We ran r2SCAN+rVV10 on CsRu(CN)3 (Fm-3m) and found that its dS/dΩ of the strongest Raman line within 1800–2800 cm⁻¹ is 4421.4 10⁻⁹ per cm and steradian.